the gas-phase protolysis Zn(CH3)2 + HCOOH → Zn(HCOO)(CH3) + CH4; PBE0-D3(BJ)//ωB97X-D3(BJ); Δ_rH(298 K): -117.3 kJ mol⁻¹
osmium (Os) [P63/mmc], O_i, most stable site, O next to 4 Os, O taken from H2O with release of H2; PBEsol on rescaled r²SCAN geometries (remark: the same calculation in r2SCAN missed its lab check on heats of solution); solution energy E_sol excluding zero-point energy: 5.17 eV; ZPE-corrected solution energy (ZPE from r2SCAN): 5.00 eV
clean Ru(0001), reaction [C6H17N2Si]* + Ru(tmm)(CO)3 → [C6H17N2Si]Ru(tmm)(CO)2* + CO (Ru(tmm)(CO)3 = tricarbonyl(trimethylenemethane)ruthenium) at a full inhibitor layer of bis(dimethylamino)dimethylsilane (bound by SiMe2(NMe2)2 → SiC6H17N2* + ½ H2; 1.9 per nm²), 1.57 nm² cell; optB88-vdW//r²SCAN+rVV10 (remark: not checked against measurements; an unconfirmed saddle); transition-state energy relative to the separated reactants: 1.26 eV; ΔE‡ (from the adsorbed state): 1.89 eV
a-SiO2 with free OH at 1.4 per nm², reaction Si* + Hdmae(g) → Si(dmae)* + H* (on O) (dmae = 2-dimethylaminoethoxide) at a top Si atom (originally bonded to 4 O), 1.45 nm² cell; r²SCAN+rVV10 (remark: not checked against measurements; one patch of a glass that a learned potential made; the site is in a strained three-membered ring; the surface is metastable, as it has a lower form); reaction energy of ligand uptake: -3.11 eV